Computed values

crystal & space group & case & theory & remark & E_vac − E_CBM [eV] \\
\hline
BaMgBiH & P4/nmm & (100) surface, 7.1 Å film & DFT (LDA) & - & 3.1 \\
PbS2 & - & thin film exposing the (010) face, around 10 angstroms thick, outermost lead swapped out for tin & DFT (PBEsol) & - & 4.0 \\
YLuO4 & Cm & (010) slab, slab thickness = 9.1 Å & DFT (PBEsol) & - & 1.5 \\
GdNbO4 & C2/c & (010) surface, 16.5 Å film & DFT (PBEsol) & - & 4.3 \\
gamma-PdCl2 & - & 2D sheet, 1 layer thick & rVV10 & - & 5.7 \\
AlGa2As3 & Cc & (010) slab, slab thickness = 10.4 Å & DFT (LDA) & - & 4.1 \\
Bi2MgO6 & P4_2/mnm & (001) slab, slab thickness = 9.8 Å & HISS+SOC & - & 5.9 \\
Bi2Sb2STe5 & P2/m & 2D sheet, 1 layer thick & sX-LDA & - & 4.7 \\
Sn3S2Se4 & - & neutral Sn-on-Se antisite (site 2 of 2) in a sheet, 27-atom cell & LAK & doubtful & 4.6 \\
Ta2SrO6 & P-31m & (10-11) slab, slab thickness = 10.4 Å & hybrid DFT (HSE06) & - & 2.2 \\
Ga2In2STe5 & Cm & (010) slab, slab thickness = 8.3 Å & optPBE-vdW & - & 4.2 \\
TlRbI2 & R3m & (11-20) slab, slab thickness = 12.3 Å & hybrid DFT (HSE06) & - & 2.0 \\
Ag2CdSiS3Se & Cm & (010) surface, 15.7 Å film & r2SCAN+rVV10 & - & 4.5 \\
BiAs3S6 & P2_1/m & 2D sheet, 2-layer slab & DFT (LDA) & - & 4.5 \\
SnCd2SiP4 & I-4 & (100) slab, slab thickness = 11.5 Å & DFT (LDA) & - & 4.3 \\
AlIn3N3P & P3m1 & (11-20) slab, slab thickness = 5.3 Å & vdW-DF2 & - & 4.7 \\
BaO & - & thin film exposing the (10-10) face, around 8 angstroms thick, outermost barium swapped out for lead & PBEsol+SOC & - & 3.4 \\
CuAlSe2 & P42/m & (101) surface, 8.3 Å film & DFT (LDA) & - & 3.8 \\
Al4NP3 & R3m & (11-20) slab, slab thickness = 3.7 Å & hybrid DFT (HSE06) & - & 3.4 \\
VSe2 & - & I substituting for Se in a sheet, 4.17% I & hybrid DFT (HSE06) & doubtful & 5.4 \\
HfFr4Te4 & I-42m & (110) slab, slab thickness = 10.9 Å & DFT (r2SCAN) & - & 1.7 \\
ZnAs2F12 & P-1 & 2D sheet, 2-layer slab & HSE06+D3 & - & 5.6 \\
HfTiS2Se2 & Pm & sheet, 1 layer & r2SCAN+D3(BJ) & - & 5.4 \\
K2Li2SnTe4 & Fmm2 & (110) surface, 8.6 Å film & hybrid DFT (HSE06) & - & 3.8 \\